Calculated properties

SiH4* dissociation to SiH3* + H* on I/Mo(321) with 6.3 I atoms/nm², 1.11 nm² cell by r2SCAN+rVV10//rev-vdW-DF2 (remark: the same calculation in rev-vdW-DF2 missed its lab check on clean surfaces' barriers) => activation barrier for the back reaction starting from separately adsorbed products 1.33 eV, transition-state energy relative to the gas-phase reactant -1.24 eV